{"formula": "Ta2As", "sg": "Pnnm", "xc": "r2SCAN+rVV10, for the best-conducting or the mean polarisation", "remark": "above a zero of ε1 at 1.84 eV that is too damped to count", "lowest plasmon energy for the most conductive or the average polarisation [eV]": 21.72}
{"formula": "hafnium aluminum carbide (Hf3Al4C6)", "sg": "R-3m, rhombohedral", "xc": "r2SCAN, for the best-conducting or the mean polarisation", "remark": "above a zero of ε1 at 0.84 eV that is too damped to count", "lowest plasmon energy for the most conductive or the average polarisation [eV]": 20.74}
{"formula": "tantalum telluride (Ta3Te2)", "sg": "I4/mmm, tetragonal", "xc": "r2SCAN+rVV10, for the best-conducting or the mean polarisation", "remark": "above a zero of ε1 at 0.98 eV that is too damped to count", "lowest plasmon energy for the most conductive or the average polarisation [eV]": 20.23}
{"formula": "intermetallic MgCuGa2", "sg": "P4_2/mnm, tetragonal", "xc": "r2SCAN, for the best-conducting or the mean polarisation", "lowest plasmon energy for the most conductive or the average polarisation [eV]": 13.24}